Simulation summary

Calculations on Mo3Se4Te2 in P3m1 (at 2 GPa) with optB88-vdW yield a calculated lowest direct bandgap of 0.741 eV. Calculations on C10H8Br2Cl2Bi2Pt in P-1 with HSE06+D3(BJ) yield a calculated lowest direct bandgap of 0.773 eV. Calculations on ordered Hg0.75Mg0.25S in Amm2 with HSE yield a calculated lowest direct bandgap of 1.123 eV. Calculations on ferrocene (C10H10Fe) in P2_1/c (at 3 GPa) with DD-r2SCANH yield a calculated lowest direct bandgap of 6.697 eV. With TPSSh, we obtain for NaLaSeSO8 in P3m1 (on the lattice of LaAgSeSO8) a calculated lowest direct bandgap of 5.163 eV. With DD-PBE0, we obtain for CdGeBr4 in C2/m a calculated lowest direct bandgap of 3.960 eV. Calculations on palladium lead bromide (PdPbBr6) in R-3m with rev-vdW-DF2 (remark: doubtful: the gap is so narrow that the bands may be crossed or inverted) yield a calculated lowest direct bandgap of 0.202 eV. Calculations on lanthanum aluminum sulfide (LaAlS3) in R-3c (-3% uniaxial strain along [1-100]) with HSE (remark: doubtful: the cells may differ in a second way, such as a distortion that only some of them made, so their differences needn't come from the stated change) yield a calculated lowest direct bandgap of 2.199 eV. Calculations on GaAl5P5As in Pmm2 with GGA-PBEsol yield a calculated lowest direct bandgap of 1.365 eV. Calculations on strontium molybdenum oxide (Sr3MoO6) in P2_1/c (at 4 GPa) with GGA-PBEsol yield a calculated lowest direct bandgap of 2.597 eV. Calculations on hafnium titanium sulfide (HfTi2S6) in C2/m with HSE06+D3(BJ) yield a calculated lowest direct bandgap of 1.081 eV. Calculations on Hg2Cs2Br2I3Cl in Pm with GW (G0W0 from HSE06) yield a calculated lowest direct bandgap of 4.394 eV.